In4Ga3AlAs8 [P-4m2] (+1.5% uniaxial strain along [110]) was studied in PBEsol, where its strain energy equals 0.932 meV atom⁻¹ and its uniaxial stress (tension positive) equals 0.846 GPa. Within rigid-ion Morse (force field), ilmenite-type ZnSnO3 [R-3] (-1% uniaxial strain along [0001]) is found to have a strain energy of 0.711 meV atom⁻¹ and a uniaxial stress (tension positive) of -2.051 GPa. Within PET-OMAD-S (machine-learned potential), IrAl8 [I4/mmm] (-2.25% biaxial strain in the (110) plane, other dimensions held) is found to have a strain energy of 11.29 meV atom⁻¹ and an average in-plane stress (tensile positive) of -5.820 GPa. ZrNiGe [Pnma] (+3% uniaxial strain along [100], other dimensions held) was studied in PET-OMAD-S (machine-learned potential), where its strain energy equals 9.674 meV atom⁻¹ and its uniaxial stress (tension positive) equals 6.655 GPa.